Crystal; Method; E_rel (start = 0) [eV]
Si: silicon with 1 Al and 1 F added, in charge state +1, structure 2f0418; PBEsol; -0.12